Simulation summary

Cu2TiSeTe2 (space group Cmc21), -1% uniaxial strain along [010] by GGA-PBEsol => cell volume per atom 20.3 Å³ per atom
C12H8AgN5O3 (space group C2), at 1.5 GPa by SOGGA11 (remark: doubtful) => m_e* 2.86 m₀
HfS2SeTe3Zr2 (space group P1) by r²SCAN+D3(BJ) => D_calc 5.952 g/cm³, avg. NN distance r_NN 2.674 Å, length of lattice vector a 7.530 Å, b lattice parameter 7.670 Å, c-axis lattice parameter 9.956 Å
Pt2Re2Se5Te3 (space group P3m1) by r²SCAN+D3(BJ) (remark: doubtful) => maximum local spin moment 0.787 μB
Ge6Te8Ti (space group R-3) by DFT-LDA => m_e* 0.42 m₀
Ag2GeMgTe4 (space group Ama2) by r²SCAN (remark: doubtful: the gap is so narrow that the bands may be inverted) => direction-averaged hole mass m_h (harmonic mean) 0.183 m₀
RbCrSe2 (space group R-3m), spins up-up-down-down by TASK => calculated band gap 1.50 eV
KNaCdSnS4 (space group I-4), +1.5% shear strain between [100] and [001] by GGA-PBEsol => direction-averaged hole mass m_h (harmonic mean) 0.838 m₀, energy difference ΔE with respect to the unstrained lattice 0.229 meV/atom, tangential stress 0.183 GPa
Li3NpO4 (space group Fmmm) by SevenNet-l3i5 (machine-learned potential) => lowest zone-centre optic mode frequency (negative when imaginary) 77.36 cm⁻¹
wurtzite mercuric sulfide by RPA@r²SCAN => relative energy E_rel (reference: P3221 structure) 57.50 meV/atom
Co2Cu3 (space group R-3m) by HSE => D(E) averaged from about 0.2 eV below to about 0.2 eV above E_F 0.293 states/eV per atom, spin polarization around the Fermi energy -25.46 %, maximum local spin moment 2.134 μB
RbRuO3 (space group R-3m) by r²SCAN => D(E) averaged from about 0.2 eV below to about 0.2 eV above E_F 0.487 states/eV per atom
CMoTi2 (space group Cmcm) by GGA-PBEsol => D(E) averaged from about 0.2 eV below to about 0.2 eV above E_F 0.699 states/eV per atom
S8TiW2 (space group P-3m1), on the lattice of HfW2S8 by r²SCAN+D3(BJ) => avg. NN distance r_NN 2.203 Å, mean Ti-site bond distance (CN = 6) 2.431 Å
zinc indium selenide (ZnIn2Se4) (space group P-42m) by GGA-PBEsol (remark: doubtful) => static dielectric constant ε_0 11.9
As4GeHg2Si (space group P1) by GGA-PBEsol => cell volume per atom 24.9 Å³ per atom